Calculated properties

| formula | case | theory | remark | net number of Ir atoms deposited per unit area per cycle at 300 °C [atoms/nm²] | net number of Ir atoms deposited per unit area per cycle at 400 °C [atoms/nm²] |
|---|---|---|---|---|---|
| thermal Ir ALD on Ir(100) using CpIr(CO)2 followed by H₂ | doses: 10 Pa for 2 s then 100 Pa for 10 s, with 5 s purges | a mean-field microkinetic model on r²SCAN+rVV10//rev-vdW-DF2 (worse than guessing on published processes) | this model missed its lab check; the precursor already loosens a ligand as it lands; the model has no sink for the precursor's carbon, so any that stays limits growth; self-limited growth | 2.4 | 2.6 |